Calculated properties

crystal, symmetry, case, functional, remark, result
K2PbZrSe4, P2/m, "Sr substituting for K (site 1 of 2), 1 in 8", hybrid DFT (HSE06), -, calculated E_LUMO − E_HOMO 0.000 eV
orthorhombic CGe₇, #44, "neutral antisite C on the Ge sublattice (site 2 of 7), supercell of 32 atoms", HSE03, -, calculated E_LUMO − E_HOMO 0.164 eV
monoclinic Ga₂Sn₃Sr₃, #11, "substitutional Zn on the Sn site (9-fold site), 1/12 substitution", hybrid DFT (HSE06), -, calculated E_LUMO − E_HOMO 0.000 eV
rhombohedral perovskite LAO, -, "substitutional Ru on the Al site, 12.5% Ru-doped", hybrid DFT (HSE06), -, calculated E_LUMO − E_HOMO 2.182 eV; net spin magnetic moment per cell 1 Bohr magnetons; highest spin magnetic moment among all atomic sites 0.812 Bohr magnetons
monoclinic Al₂As₂In₃Sb₃, #8, "substitutional Cd on the Al site (site 2 of 2), 1/6 substitution", TPSS, -, calculated E_LUMO − E_HOMO 0.000 eV
kyanite (Al₂O₅Si), #2, "substitutional Ru on the Si site (site 1 of 2), 1/4 substitution", B1WC, -, calculated E_LUMO − E_HOMO 2.564 eV
trigonal AsGa₆P₃Sb₂, #156, "neutral Sb monovacancy (site 2 of 2), supercell of 36 atoms", DFT (r2SCAN), -, calculated E_LUMO − E_HOMO 0.000 eV
AtCl3, Cmc21, "O substituting for Cl (site 3 of 3), 1 in 24", HSE06+D3(BJ), -, calculated E_LUMO − E_HOMO 1.127 eV; net spin magnetic moment per cell 1 Bohr magnetons; highest spin magnetic moment among all atomic sites 0.443 Bohr magnetons
orthorhombic ordered CdS₀.₂₅Se₀.₇₅, #31, "substitutional Sb on the Se site (site 1 of 2), 1/12 substitution", hybrid DFT (HSE06), -, calculated E_LUMO − E_HOMO 0.672 eV; net spin magnetic moment per cell 1 Bohr magnetons; highest spin magnetic moment among all atomic sites 0.328 Bohr magnetons
monoclinic Ga₈N₇P, #8, "neutral Ga monovacancy (site 2 of 6), supercell of 32 atoms", DD-r2SCANH, -, calculated E_LUMO − E_HOMO 0.000 eV; net spin magnetic moment per cell 1 Bohr magnetons; highest spin magnetic moment among all atomic sites 0.213 Bohr magnetons
tetragonal tantalum arsenide (TaAs), #109, "substitutional Nb on the Ta site, 1/18 substitution", hybrid DFT (HSE06), -, calculated E_LUMO − E_HOMO 0.000 eV
orthorhombic CsPdRbSe₂, #44, "neutral Rb monovacancy, supercell of 35 atoms", hybrid DFT (HSE06), "doubtful: the run may have ended in a false, metastable or unconverged electronic or spin state", calculated E_LUMO − E_HOMO 0.000 eV
ScIn4N5, Cm, "neutral N interstitial, 30-atom cell", hybrid DFT (HSE06), -, calculated E_LUMO − E_HOMO 0.740 eV; net spin magnetic moment per cell 1 Bohr magnetons; highest spin magnetic moment among all atomic sites 0.312 Bohr magnetons
monoclinic Cd₄Hg₃Te₇, #5, -, DFT-PBEsol, -, calculated E_LUMO − E_HOMO 0.000 eV
orthorhombic As₅Ga₄In₄Sb₃, #38, "substitutional Te on the Sb site (site 2 of 2), 1/6 substitution", hybrid DFT (HSE06), -, calculated E_LUMO − E_HOMO 0.000 eV
monoclinic Al₂GaIn₃Sb₆, #3, "substitutional Tl on the In site (site 1 of 2), 1/6 substitution", DFT-PBEsol, -, calculated E_LUMO − E_HOMO 0.043 eV
tetragonal ordered Sn₀.₁₂₅Si₀.₈₇₅, #121, "substitutional As on the Sn site, 1/4 substitution", GFN1-xTB (tight binding), -, calculated E_LUMO − E_HOMO 0.000 eV
orthorhombic F₅FrMnRb, #47, "substitutional Co on the Mn site, 1/4 substitution", r2SCAN+rVV10, -, calculated E_LUMO − E_HOMO 0.080 eV
monoclinic AsGa₇N₂P₄, #8, "substitutional Sb on the P site (site 1 of 4), 1/12 substitution", hybrid DFT (HSE06), doubtful: the cell isn't fully relaxed, calculated E_LUMO − E_HOMO 0.082 eV
monoclinic AlIn₆N₈Sc, #12, "substitutional Pb on the In site (site 2 of 3), 1/12 substitution", DFT (r2SCAN), -, calculated E_LUMO − E_HOMO 0.000 eV
hexagonal Ba₄O₉Ta₂, #176, "substitutional Sr on the Ta site, 1/4 substitution", hybrid DFT (HSE06), -, calculated E_LUMO − E_HOMO 1.646 eV; net spin magnetic moment per cell 3 Bohr magnetons; highest spin magnetic moment among all atomic sites 0.929 Bohr magnetons
Ga7AlSe7S, P3m1, "neutral Ga-on-Se antisite (site 6 of 7), 48-atom cell", HSE06+D3(BJ), -, calculated E_LUMO − E_HOMO 0.000 eV
ilmenite-type ZnSiO3, R-3, "Au substituting for Si, 1 in 8", OFR2, -, calculated E_LUMO − E_HOMO 0.666 eV
trigonal AlAs₂In₃P₂, #156, "neutral As monovacancy (next to 4 In), supercell of 32 atoms", sX-LDA, -, calculated E_LUMO − E_HOMO 0.000 eV